Task: estimate the r2SCAN+D3(BJ) result for Bi2BrI3La2O4 (No. 107).
Answer: formation energy -2.26 eV per atom

Q: What does PBEsol give for HfO6Sr2Zr (No. 14)?
A: The formation energy is -3.41 eV per atom.

Q: What does r2SCAN give for Ti4NbN5 (I4/mmm)?
A: The formation energy is -1.81 eV per atom.

Task: estimate the r2SCAN+rVV10 result for Mo3GaC2 (P63/mmc) (remark: doubtful: it includes the strain energy of another functional's geometry).
Answer: formation energy -0.07 eV per atom

Q: What does mBEEF give for GaNbO4 (No. 30)?
A: The formation energy is -2.55 eV per atom.

Task: estimate the SevenNet-l3i5 (machine-learned potential) result for Ba3Zn2Sn4 (C2/m).
Answer: formation energy -0.58 eV per atom

Q: What does MACE-MPA-0 (machine-learned potential) give for CuNbRu (No. 107)?
A: The formation energy is -0.08 eV per atom.

Task: estimate the SevenNet-l3i5 (machine-learned potential) result for Al3MnSi2Zr3 (No. 189).
Answer: formation energy -0.66 eV per atom

Q: What does r2SCAN+SOC give for Ag2Se2Sr (No. 15) (remark: doubtful: it includes the strain energy of another functional's geometry)?
A: The formation energy is -0.98 eV per atom.

Task: estimate the HSE06+D3(BJ) result for S2Se5Sn4Te (No. 156) (remark: doubtful: it includes the strain energy of another functional's geometry).
Answer: formation energy -0.41 eV per atom

Q: What does HSE06 give for CaMgO6Zr2 (No. 31) (remark: doubtful: it includes the strain energy of another functional's geometry)?
A: The formation energy is -3.32 eV per atom.

Task: estimate the PBEsol result for Al6As7In2P (No. 156).
Answer: formation energy -0.36 eV per atom